Computed values

1. Tl₃TeO₃F₃ (R3, No. 146): r²SCAN electron effective mass m* 0.77 m_0
2. Mg₄Te₂I₃Br (Cm, No. 8): rVV10 (remark: doubtful) electron effective mass m* 0.33 m_0
3. HgCd₆Te₇ (I4̄m2, No. 119): r²SCAN electron effective mass m* 0.07 m_0
4. HfS₃ (P2₁/m, No. 11), uniaxial ε_[100] = +3%, ε⊥ = 0: TASK electron effective mass m* 0.62 m_0
5. Cd₅Mg₂Se₇ (R3m, No. 160): GGA-PBEsol electron effective mass m* 0.09 m_0
6. Cd₂Ge₃O₈ (C2/m, No. 12): GGA-PBEsol electron effective mass m* 0.23 m_0
7. Cu₃AgTiTe₄ (I222, No. 23), (001) biaxial strain, ε = -1.6%: GGA-PBEsol electron effective mass m* 0.79 m_0
8. Mg₂CuInS₄ (I4̄2m, No. 121): optB88-vdW electron effective mass m* 0.20 m_0
9. Cd₂Zn₄S₃Se₃ (P3m1, No. 156): r²SCAN electron effective mass m* 0.15 m_0
10. Y₃TaO₇ (Cmcm, No. 63), sheared by +2.25% between the [001] and [100] axes: r²SCAN (remark: doubtful) electron effective mass m* 1.02 m_0
11. LiTaI₆ (C2/m, No. 12): rev-vdW-DF2 (remark: doubtful) electron effective mass m* 0.89 m_0
12. MgCdZn4Se6 (Cm), on the lattice of MgCdZn4S6: r²SCAN electron effective mass m* 0.16 m_0